Calculated properties

When (Li, Hf) co-doped layered hexagonal GaN with 2.08% Li and 4.17% Hf on the cation sites, layers held flat (σ = 0, single SQS configuration, Ga₄₅Hf₂LiN₄₈) is calculated with r²SCAN+rVV10, the effective coordination number of N is 3.6 and the mean bond length of N is 1.948 Å.

We ran r²SCAN+rVV10 on layered hexagonal (held flat) GaN with Be on 25% of the cation sites and Hf on 25% of the cation sites (stress-free, one quasi-random Ga24Be12Hf12N48 cell) and found that its effective coordination number of N is 3.3 and its mean bond length of N is 1.906 Å.